formula & symmetry & system & method & result \\
\hline
MgMnTe2 & P-4m2 & - & r2SCAN+rVV10 & shear modulus 12.5 GPa; Young's modulus 33.9 GPa; Poisson ratio 0.36; density 4.32 g/cm³; hydrostatic bulk modulus 40.5 GPa; universal anisotropy index 0.84 \\
Fe$_5$Mn$_2$Si$_8$O$_{24}$ & Pnnm, No. 58 & - & r2SCAN+U & formation energy -2.57 eV per atom \\
BaFe$_3$P$_3$O$_{12}$ & Imma, No. 74 & - & r2SCAN+U shifted to the HSE06 gap & refractive index at 589 nm (along a) 1.92; refractive index at 589 nm (along b) 1.81; refractive index at 589 nm (along c) 1.86 \\
Sn$_3$Mg$_6$Sr$_2$ & P-62m, No. 189 & - & r²SCAN & mean interband ε2 from 800 to 2500 nm 18 \\
Zn$_5$Pd$_6$Mn & Cmmm, No. 65 & - & r²SCAN & mean Bader basin volume (Mn) 10.8 Å³; mean Bader basin volume (Pd) 16.9 Å³; mean Bader basin volume (Zn) 11.4 Å³ \\
SnAu$_2$Y & Fm-3m, No. 225 & - & r²SCAN & colour CIELAB (L*) 86; colour CIELAB (a*) 0.00; colour CIELAB (b*) 9; colour CIELAB (C*) 9 \\
TiCu2 & I4/mmm & - & r²SCAN & reflectance (450 nm) 44 %; reflectance (550 nm) 54 %; reflectance (633 nm) 51 %; reflectance (650 nm) 51 % \\
LiNaHSiB$_3$O$_8$ & P2$_1$/c, No. 14 & - & r2SCAN shifted to the HSE06 gap & refractive index at 589 nm (at 9° from c) 1.52; refractive index at 589 nm (along b) 1.55; refractive index at 589 nm (nearly perpendicular to the bc plane) 1.57 \\
C$_8$H$_{16}$CuF$_6$N$_4$O$_4$V & P2/c, No. 13 & - & r2SCAN+rVV10 & mean spins with what they induce (Cu) 1 μB; mean spins with what they induce (V) 1 μB \\
SnIn$_3$Au$_4$ & Pmm2, No. 25 & - & r²SCAN & mean Bader charge (Au) -0.76 e; mean Bader charge (In) 0.76 e; mean Bader charge (Sn) 0.73 e \\
NiRhCu2 & C2/m & - & r²SCAN & mean Bader charge (Ni) 0.05 e; mean Bader charge (Rh) -0.30 e; mean Bader charge (Cu) 0.12 e \\
Au$_2$CaSi & Cmcm, No. 63 & - & r²SCAN & states at the Fermi level per eV per atom of its element (Ca 3d) 0.27; states at the Fermi level per eV per atom of its element (Au 5d) 0.078; states at the Fermi level per eV per atom of its element (Si 3p) 0.37 \\
AlLaBa$_2$S$_5$ & Cmc2$_1$, No. 36 & - & r2SCAN+rVV10 & mean Bader basin volume (Ba) 26.2 Å³; mean Bader basin volume (La) 21.1 Å³; mean Bader basin volume (Al) 5.7 Å³; mean Bader basin volume (S) 33.2 Å³ \\
FeLiSe$_4$O$_{10}$ & Pnc2, No. 30 & - & HSE & computed least direct gap 2.93 eV \\
Ba3InRu2O9 & P-3m1 & - & r²SCAN & nearest neighbours (Ru–O) 1.95 Å; nearest neighbours (In–O) 2.14 Å; nearest neighbours (Ba–O) 2.87 Å \\
Zn$_4$Au$_2$Cu$_3$ & C2/m, No. 12 & - & r²SCAN & volume 13.8 Å³ per atom \\
AlZnPtSc & F-43m, No. 216 & - & r²SCAN & electrons per atom (filled shells, Sc 3d) 2.2; band centre from the Fermi level (filled shells, Sc 3d) -2.44 eV; electrons per atom (filled shells, Pt 5d) 9.0; band centre from the Fermi level (filled shells, Pt 5d) -3.84 eV; electrons per atom (filled shells, Zn 3d) 9.9; band centre from the Fermi level (filled shells, Zn 3d) -7.84 eV \\
CoSb$_2$O$_6$ & P321, No. 150 & - & r2SCAN+U & hole mass (in the ab plane) 13 m_e; hole mass (along c) 12 m_e \\
FeCoP4 & P2/m & - & r²SCAN & elastic constant (C11) 406 GPa; elastic constant (C12) 138 GPa; elastic constant (C13) 71.7 GPa; elastic constant (C22) 241 GPa; elastic constant (C23) 41.7 GPa; elastic constant (C33) 461 GPa \\
InNi$_2$La$_2$ & Cmmm, No. 65 & - & r²SCAN & interband ε2 (0.5 eV) 61; interband ε2 (0.75 eV) 46; interband ε2 (1 eV) 34; interband ε2 (1.25 eV) 27; interband ε2 (1.5 eV) 24; interband ε2 (2 eV) 20 \\
La$_6$SeCl$_8$ & R-3, No. 148 & - & r2SCAN+rVV10 & unscreened plasma energy of free electrons 2.96 eV; least unscreened plasma energy over polarisations 0.28 eV; lowest plasmon 3.57 eV; width of clear window above plasmon 2.12 eV; sunlight absorbed by an opaque piece 50 %; daylight through a 10 nm film 48 % \\
K$_2$GeO$_3$ & Cmc2$_1$, No. 36 & - & r²SCAN & nearest neighbours (Ge–O) 1.73 Å; nearest neighbours (K–O) 2.66 Å \\
ZnVZr$_2$ & P4/mmm, No. 123 & - & r²SCAN & unscreened plasma energy of free electrons 2.27 eV; least unscreened plasma energy over polarisations 2.05 eV; lowest plasmon 15.96 eV; sunlight absorbed by an opaque piece 47 %; daylight through a 10 nm film 24 %; width of hyperbolic range 0.00 eV \\
Ag$_2$Mg$_3$Sc & P6$_3$/mmc, No. 194 & - & r²SCAN & permittivity at 633 nm (ε1) -4.0; permittivity at 633 nm (ε2) 12 \\
ordered Na$_{0.5}$Li$_{0.5}$SrH$_3$ & Fm-3m, No. 225 & - & r2SCAN shifted to the HSE06 gap & direct absorption at 589 nm 0.00 per μm; efficiency of an ideal solar cell 0.5 μm thick by direct absorption 0.2 % \\
LaSb$_2$ & P2$_1$/c, No. 14 & - & r2SCAN+rVV10 & states at the Fermi level 0.028 per eV per atom \\
SnInCuSe$_4$ & Imma, No. 74 & Sn-119 Mossbauer data & r2SCAN+rVV10 & isomer shift against CaSnO3 or SnO2 (Sn) 1.57 mm/s; quadrupole splitting (Sn) 0.26 mm/s; field gradient Vzz (Sn) -3.08 ×10²¹ V/m²; field gradient's asymmetry (Sn) 0.32 \\
Zn$_2$Au$_3$Ti$_4$ & C2/m, No. 12 & - & r²SCAN & magnetic moment 0.00 μB per atom \\
ZnCu$_3$Mg$_2$ & P6$_3$/mmc, No. 194 & - & r²SCAN & quadrupole coupling size (Cu) 25.3 MHz; highest NQR line (Cu) 13.2 MHz; field gradient Vzz (Zn) -4.74 ×10²¹ V/m²; field gradient's asymmetry (Zn) 0.00; quadrupole coupling size (Zn) 14.0 MHz; highest NQR line (Zn) 4.20 MHz \\
TcCdF$_6$ & R-3, No. 148 & - & r2SCAN shifted to the HSE06 gap & refractive index at long wavelengths 1.59; electronic permittivity 2.54; refractive index at 589 nm 1.61; birefringence at long wavelengths 0.015; birefringence at 589 nm 0.016; Abbe number 50 \\
Fe$_{14}$MoSi & Cmmm, No. 65 & - & r²SCAN & mean Bader basin volume (Mo) 14.1 Å³; mean Bader basin volume (Fe) 11.5 Å³; mean Bader basin volume (Si) 14.0 Å³ \\
Ni$_2$Yb & Fd-3m, No. 227 & - & r²SCAN & states at the Fermi level 1.66 per eV per atom \\